Computed values

Crystal, Theory, Remark, D(0 K) [eV]
the gas-phase dissociation Ta(CH2SiMe3)Cl4⁺ → TaCl4 + CH2SiMe3⁺ (rearranged), ωB97M-V//ωB97X-D3(BJ), not checked against measurements; the ion is at best metastable, -0.23